Task: estimate the PET-MAD-S 1.6 (machine-learned potential) result for MgCdSnGeO6 (R3) (-2% uniaxial strain along [1-100]).
Answer: E<sub>strain</sub> 3.777 meV per atom and uniaxial tensile stress (negative in compression) -5.504 GPa

Q: What does PBE+D3(BJ) give for PbSb2O6-type SrSb<sub>2</sub>O<sub>6</sub> (-1% uniaxial strain along [0001])?
A: The E<sub>strain</sub> is 0.363 meV per atom and the uniaxial tensile stress (negative in compression) is -0.768 GPa.

Q: What does DFT (LDA) give for hexagonal BN (-1.5% uniaxial strain along [1-100])?
A: The E<sub>strain</sub> is 5.805 meV per atom and the uniaxial tensile stress (negative in compression) is -13.47 GPa.

Task: estimate the DFT-PBEsol result for YTaAg<sub>3</sub>Ga<sub>3</sub> (P-4m2) (+1.5% biaxial strain in the (110) plane).
Answer: E<sub>strain</sub> 4.058 meV per atom and average in-plane stress (σ<sub>xx</sub> + σ<sub>yy</sub>)/2 (tensile > 0) 2.412 GPa

Q: What does GFN1-xTB (tight binding) give for SnSi<sub>3</sub>CGe<sub>3</sub> (Cm) (+1.5% biaxial strain in the (100) plane, other dimensions held)?
A: The E<sub>strain</sub> is 5.886 meV per atom and the average in-plane stress (σ<sub>xx</sub> + σ<sub>yy</sub>)/2 (tensile > 0) is 2.966 GPa.

Task: estimate the revPBE+D3(BJ) result for Ag<sub>2</sub>ClBr (R-3m) (+1.5% biaxial strain in the (0001) plane).
Answer: E<sub>strain</sub> 0.675 meV per atom and average in-plane stress (σ<sub>xx</sub> + σ<sub>yy</sub>)/2 (tensile > 0) 0.339 GPa

Task: estimate the DFT-PBE result for ScBi<sub>2</sub>GaO<sub>6</sub> (R3) (-1.5% uniaxial strain along [0001]).
Answer: E<sub>strain</sub> 1.247 meV per atom and uniaxial tensile stress (negative in compression) -1.996 GPa

Q: What does PET-MAD-S 1.6 (machine-learned potential) give for AuAg<sub>9</sub>In<sub>2</sub> (Cmmm) (+0.8% uniaxial strain along [100])?
A: The E<sub>strain</sub> is 0.239 meV per atom and the uniaxial tensile stress (negative in compression) is 0.520 GPa.

Task: estimate the DFT (LDA) result for TiHfO4 (F-43m) (+1% biaxial strain in the (001) plane).
Answer: E<sub>strain</sub> 0.948 meV per atom and average in-plane stress (σ<sub>xx</sub> + σ<sub>yy</sub>)/2 (tensile > 0) 0.580 GPa

Task: estimate the CHGNet 0.3.0 (machine-learned potential) result for 4H-SrMnO3 (P63/mmc) (-4.5% biaxial strain in the (0001) plane) (remark: not the ground state).
Answer: E<sub>strain</sub> 33.43 meV per atom and average in-plane stress (σ<sub>xx</sub> + σ<sub>yy</sub>)/2 (tensile > 0) -10.83 GPa

Task: estimate the MACE-MPA-0 (machine-learned potential) result for CdZn<sub>4</sub>S<sub>5</sub> (R3m) (-1.2% biaxial strain in the (10-10) plane).
Answer: E<sub>strain</sub> 2.212 meV per atom and average in-plane stress (σ<sub>xx</sub> + σ<sub>yy</sub>)/2 (tensile > 0) -1.393 GPa

Q: What does DFT-PBEsol give for LiCuO<sub>2</sub> (P3m1) (+5.4% shear strain between [11-20] and [0001]) (remark: doubtful: the cell may not be fully relaxed)?
A: The E<sub>strain</sub> is 0.071 meV per atom and the shearing stress is -0.052 GPa.

Q: What does MACE-MPA-0+D3(BJ) (machine-learned potential) give for InGaP2 (P3m1) (-4.5% biaxial strain in the (0001) plane, other dimensions held)?
A: The E<sub>strain</sub> is 55.76 meV per atom and the average in-plane stress (σ<sub>xx</sub> + σ<sub>yy</sub>)/2 (tensile > 0) is -9.312 GPa.

Q: What does rigid-ion Morse (force field) give for Si<sub>2</sub>GeO<sub>6</sub> (C2) (+1.5% biaxial strain in the (001) plane)?
A: The E<sub>strain</sub> is 1.371 meV per atom and the average in-plane stress (σ<sub>xx</sub> + σ<sub>yy</sub>)/2 (tensile > 0) is 1.051 GPa.

Q: What does PBE+D3(BJ) give for Ga<sub>8</sub>Se<sub>5</sub>S<sub>3</sub> (P3m1) (-3% biaxial strain in the (0001) plane) (remark: doubtful)?
A: The E<sub>strain</sub> is 16.71 meV per atom.

Task: estimate the GFN1-xTB (tight binding) result for Si4Ge3Sn (Pm) (+1% biaxial strain in the (001) plane).
Answer: E<sub>strain</sub> 2.092 meV per atom and average in-plane stress (σ<sub>xx</sub> + σ<sub>yy</sub>)/2 (tensile > 0) 1.379 GPa